Formula, Space group, Case, Theory, Remark, Result
orthorhombic Rb4AuBr3, Cmmm, "neutral V_Rb center (next to 1 Au and 5 Br), 32-atom cell, from the pure elements", HSE, doubtful: it includes the strain energy of another functional's geometry, formation energy 4.16 eV
monoclinic Ba2Nb2O7, C2/m, "(110)-oriented surface, 12.4 Å film", r²SCAN, -, surface energy γ 0.48 J/m^2
tetragonal NiAu4Zn3, P4/mmm, -, PET-OMat-S (machine-learned potential), without LO-TO splitting, highest optical phonon frequency at Γ 180 cm^-1
monoclinic AlAsSe3, C2/m, "I_Se center (next to 2 Al and 1 As), 1 in 18", r²SCAN+D3(BJ), -, calculated width of the largest electronic gap close to EF 0.994 eV; calculated gap between the highest occupied and lowest unoccupied levels 0.000 eV